With PBEsol+DMFT, we obtain for LiHfPdIn (F-43m) a largest long-lived d-shell local moment in the paramagnetic state of 0.000 μB and a largest instantaneous d-shell moment m_inst of 0.811 μB.
Calculations on CaZn2SO6 (R-3) with r2SCAN meta-GGA (remark: doubtful) yield a direction-averaged hole mass mh (harmonic mean) of 3.447 m₀.